{"compound": "bare Mo(110)", "system": "reaction MoCl5 → MoCl4* + Cl* at a full inhibitor layer of butylphosphonic acid (bound by BuPO3H2 → PC4H10O3* + ½ H2; 5.9 per nm²), less one molecule per cell,, 1.54 nm² cell, gas at 10 Pa", "method": "transition-state theory on optB88-vdW//r²SCAN+rVV10", "remark": "not checked against measurements; an unconfirmed saddle; each molecule is taken to wait as the bound ion; the adsorbed precursor is ionized, so this holds only at about one per cell; the inhibitors move aside, over an unknown barrier; the reference layer relaxed to a lower form; with estimated vibrations", "Arrhenius parameter E_a for the rate constant from the adsorbed state at 400 °C [eV]": 1.43, "log10(k/s⁻¹) from the adsorbed state at 400 °C": 1.3, "log10 of the site-normalized forward reaction rate in s⁻¹ at 400 °C, treating the reaction as irreversible": 1.3}
{"compound": "amorphous Al2O3 surface with an OH density of 7.2 nm⁻²", "system": "reaction [C4H9O3P]H* + Hf(NMe2)4 → [C4H9O3P]Hf(NMe2)3* + HNMe2 (Hf(NMe2)4 = tetrakis(dimethylamido)hafnium) at a full inhibitor layer of butylphosphonic acid (bound by BuPO3H2 + OH* → PC4H10O3* + H2O; 5.4 per nm²), 1.11 nm² cell, gas at 10 Pa", "method": "transition-state theory on r²SCAN+rVV10", "remark": "not checked against measurements; from a constrained structure, not a true saddle; one patch of a glass that a learned potential made; the reference layer relaxed to a lower form; the slab has a lower form; the top may be a constrained point on the way into the layer; with estimated vibrations", "Arrhenius parameter E_a for the rate constant from the adsorbed state at 250 °C [eV]": 1.08, "log10 of the pre-exponential factor for the reaction from the adsorbed state in s⁻¹ at 250 °C": 9.9, "log10(k/s⁻¹) from the adsorbed state at 250 °C": -0.5, "lg of the reactive collision probability at the surface at 250 °C": -14.3}